{"compound": "hydroxylated m-HfO2(-111) slab with 2.3 singly coordinated and 2.3 bridge-bonded OH groups per nm² of surface", "system": "surface O atom (bonded to 3 Hf, and to Hf of the adsorbate; 2.1 Å below the adsorbate-free surface's top heavy atom) beside the adsorbed product of the step O-H* + (O)2Hf(NMe2)2* → (O)3Hf(NMe2)* + HNMe2 (earlier: Hf(NMe2)4 binds at O-H and loses NMe2 as HNMe2, then the grafted group loses NMe2 as HNMe2 to another O-H), adsorbed at an areal density of 0.76/nm²", "method": "r2SCAN+rVV10", "remark": "the product may have lower forms", "shortest bond length O-Hf [Å]": 2.07, "longest bond length O-Hf [Å]": 2.18, "bond length O-Hf (to the adsorbate) [Å]": 2.67}